Within r2SCAN+rVV10 on rescaled PBEsol geometries, the Pt solute atom at the (111) surface of copper (space group Fm-3m) (non-reconstructed (557) vicinal, terraces 12.4 Å across bounded by close-packed type-A steps (square-faceted risers), Pt line density 1 per 7.6 Å of step) (remark: this method missed its lab check; the binding is too near zero to tell its sign) is found to have a binding energy to the step (from its best terrace site to its best step site, positive if it gathers at steps) of 0.05 eV, a change in the step energy per length (on moving the Pt from the terrace to the step) of -6 meV/Å, a log10 of the ratio of its best step site's occupancy to its best terrace site's (dilute Boltzmann estimate at 25 °C) of 0.8, a log10 of the ratio of its best step site's occupancy to its best terrace site's (dilute Boltzmann estimate at 200 °C) of 0.5 and a log10 of the ratio of its best step site's occupancy to its best terrace site's (dilute Boltzmann estimate at 400 °C) of 0.4.

H-decorated N_Si near the (001) Si–Si3N4 interface (at a depth of 9.0 Å in the Si from interface 2) was studied in HISS (remark: one site in one model; not checked against measurements), where its binding energy (positive if bound) relative to a free H atom (charge +1 before and after) equals 2.76 eV.

Within optB88-vdW//rev-vdW-DF2, the reaction Sc(Me-amd)Cp2(g) + 27/5 Al(CH3CH(CH2)CH3)3(g) → Al3Sc(s) + 12/5 AlCp(g) + 81/5 CH3C(CH2)CH3(g) + 2 HCN(g) + 53/5 H2(g) (Me-amd: N,N'-dimethylacetamidinate) (remark: this method missed its lab check, putting depositions too far uphill) is found to have an electronic reaction energy of 19.93 eV, a reaction free energy with each gas at 1 bar (200 °C) of -0.35 eV, a reaction free energy with each gas at 1 bar (300 °C) of -3.92 eV and a reaction free energy with each gas at 1 bar (400 °C) of -7.50 eV.

Within rev-vdW-DF2 with HSE06 band edges, Be on Zn's site in MgZn7Se8 (space group F-43m) (an ordered alloy, on the 24g site with 4 Se neighbours at a mean 2.46 Å, with the pure elements as reservoirs) (remark: not checked against measurements) is found to have a formation energy with Fermi level in mid gap of -0.13 eV and a most stable charge with Fermi level in mid gap of 0.00 e.

Within r²SCAN, Pd migration by the vacancy mechanism in RuSi (space group Pm-3m) (on Ru's site, paired with a vacancy of Ru) (remark: not checked against measurements; may not be converged with the cell's size) is found to have a solute-vacancy binding energy (positive if they attract) of 0.40 eV.

Within r²SCAN, Cd migration by the vacancy mechanism in NbN (space group P-6m2) (on Nb's site, paired with a vacancy of Nb) is found to have a Bader charge of Cd (in the lowest state) of 0.89 e, a magnetic moment of Cd (in the lowest state) of 0.04 μB, a relaxation volume (in the lowest state) of -1.4 Å³, a shortest Cd-N distance (in the lowest state) of 2.30 Å and a shortest Cd-Nb distance (in the lowest state) of 2.84 Å.

gaseous NbH2(HCOO)Cp2 was studied in ωB97X-D3(BJ), where its dipole moment equals 3.92 D.

Within HSE06, C_i point defect near the SiO2-on-Si3N4 interface (1.3 Å into the amorphous SiO2 from interface 2, bonded to 1 N + 1 O + 1 Si at charge +2, bonded to 1 O + 2 Si at charge -2) (remark: one site in one model; one charge is only metastable; the defect moves or rebonds away from this site; its depth differs with its charge; this method missed its lab check) is found to have a transition level above valence band of amorphous Si3N4 (+2/0) of -0.04 eV, a transition level below conduction band of amorphous Si3N4 (+2/0) of 4.48 eV, a transition level above valence band of amorphous SiO2 (+2/0) of 2.30 eV, a transition level below conduction band of amorphous SiO2 (+2/0) of 5.17 eV, a transition level above valence band of amorphous Si3N4 (+1/0) of -0.58 eV and a transition level below conduction band of amorphous Si3N4 (+1/0) of 5.03 eV.

Vacancy-mediated Sc diffusion in nickel disilicide (space group Fm-3m) (initial configuration Sc on Ni site plus V(Ni), ground-state pair has Sc shifted to the Si site) was studied in PBEsol on r2SCAN geometries (remark: not checked against measurements; the host rearranges differently round the pair and the lone vacancy), where its solute-vacancy binding energy (positive if they attract) equals 1.87 eV.

Within HSE06, an O vacancy holding one H in amorphous Ga-Zn oxide (Ga:Zn = 1:5) (remark: a learned potential made the glass; not checked against measurements) is found to have a standard deviation over sites of the lowest single-hop barrier (charge +1, H moves among the metals) of 0.55 eV.

Within transition-state theory on rev-vdW-DF2//r2SCAN+rVV10, the reaction O-InEt2* + H2O → O-InEt(OH)* + C2H6 (co-reactant's ligand exchange; following O-H* + InEt3 → O-InEt2* + C2H6; the grafted In is bonded to one O and one OH of the surface) on α-cristobalite SiO2(101) with a single-silanol density of 4.9 nm⁻² (periodic cell with a 1.63 nm² cross section) (remark: r2SCAN+rVV10 missed its lab check on barriers) is found to have a log10 of the rate constant of crossing the barrier in s⁻¹ (from the adsorbed state, 300 °C) of 4.1 and a log10 of the rate constant of crossing the barrier in s⁻¹ (from the adsorbed state, 400 °C) of 5.3.

Within rev-vdW-DF2, a heterobilayer with ZrS2 on top of polar CuInP2Se6 (√3×√3-on-1×1 heterostructure, rotation angle θ = 30°, misfit strain in the polar layer, which is polarized away from the ZrS2 on its Cu-free side) (remark: not checked against measurements) is found to have an electrostatic potential step (vacuum above minus below) of -0.469 V.

Within r²SCAN, Ru replacing Ti at the (113) twin boundary in C54-phase TiSi2 (in place of one titanium atom 0.5 Å off the boundary plane, one impurity atom per 0.72 nm², indexed with a < b < c) (remark: not checked against measurements) is found to have a segregation energy from a substitutional site in bulk TiSi2 (negative if bound) of 0.09 eV.

Within r2SCAN+rVV10//rev-vdW-DF2, the reaction Al(CH3CH(CH2)CH3)2(Me-amd)* → Al(CH3CH(CH2)CH3)(Me-amd)* + CH3CH(CH2)CH3* on Al/Cu-terminated η2-CuAl(001) (axes b < c < a) (Me-amd: N,N'-dimethylacetamidinate) (remark: the same calculation in rev-vdW-DF2 missed its lab check) is found to have an activation barrier from the adsorbed reactant of 0.33 eV and an energy of the transition state relative to the gas-phase reactant of -1.76 eV.

Within r²SCAN, vacancy-mediated Os diffusion in rhenium (space group P6_3/mmc) (substituting for Re, as a complex with a vacant Re site) (remark: not checked against measurements) is found to have a migration barrier (in all three dimensions) of 2.25 eV, a top of the highest hop in which the guest moves (above the lowest guest-vacancy pair) of 2.25 eV and a solute-vacancy binding energy (positive if they attract) of 0.02 eV.

Al on Hf's site next to W on Hf's site in HfZrO4 (space group Pc) (polar orthorhombic phase, Hf and Zr in alternate (001) planes, charge -1, spin 1, about C1 symmetry, nucleus: W with 7 O at 1.98 to 2.31 Å, part of the defect and with the most spin) was studied in HSE06 (remark: transition-metal guests' couplings missed their lab check; much of the isotropic part may be the PAW potential's error; the PAW potential made test molecules' isotropic parts too large; the orbital term is left out, and may be large; the isotropic part lacks core polarization; in a test radical the isotropic part was over 25% off the all-electron value), where its isotropic ¹⁸³W hyperfine coupling a equals -184 MHz.